Calculated properties

compound & space group & system & functional & result \\
\hline
rhombohedral Na$_{3}$CuN$_{4}$O$_{12}$ & R$\bar{3}$ & - & r2SCAN+U+rVV10 & bulk modulus 43 GPa \\
orthorhombic intermetallic BaGa(010) surface & Cmcm & - & r2SCAN+rVV10 & surface energy 0.39 J/m² \\
trigonal Zr$_{2}$Sc$_{2}$LuCsN$_{6}$ & P$\bar{3}$m1 & - & r²SCAN & density 6.66 g/cm³; energy above competing phases 27 meV/atom; cohesive energy 6.20 eV/atom \\
tetragonal cobalt manganese chromium sulfide (Co$_{8}$Mn$_{7}$CrS$_{16}$) & P$\bar{4}$ & neutral S vacancy ($\mathrm{V_{S}}$), μ_S at the S-rich limit & r²SCAN & defect formation energy 4.06 eV \\